formula  system  theory  remark  net W loading per cycle at T = 200 °C [atoms/nm²]
thermal ALD of W on W(110) from WBr5, then N2H4  doses: 10 Pa for 2 s then 100 Pa for 10 s, with 5 s purges  a mean-field microkinetic model on optB88-vdW//rev-vdW-DF2 (worse than guessing on published processes)  this model missed its lab check; saturation is unsure, as dense layers rebuild the surface; no growth of W, with solid W2N favoured; that may be false, as this functional puts deposition too far uphill; the outcome rests on a by-product's vapour pressure, which is very unsure  0.00